DFT results

When the surface dissociation step CHC* + * → C2* + H* on Si/Ti-terminated Ti<sub>5</sub>Si<sub>3</sub>(0001) is calculated with harmonic transition-state theory on optB88-vdW//rev-vdW-DF2 (remark: the same calculation in rev-vdW-DF2 missed its lab check on barriers; the program warned about an electronic state; an adsorbed atom has sunk below the surface), the log10 of the backward rate constant in site⁻¹ s⁻¹ at 300 °C and unit coverages is -10.4.
When the surface reaction HI* + O* → OH* + I* on the Al-terminated NiAl(100) surface is calculated with harmonic transition-state theory on optB88-vdW//rev-vdW-DF2 (remark: the same calculation in rev-vdW-DF2 missed its lab check on barriers; probably too high; no saddle, as the path falls straight to the products), the log10 of the backward rate constant in site⁻¹ s⁻¹ at 300 °C and unit coverages is -1.5.